Mo4S3Se5 (P3m1) (P3m1 order with 25% unlike pairs) was studied in PBE+D3(BJ), where its volume per atom equals 19 Å³ per atom.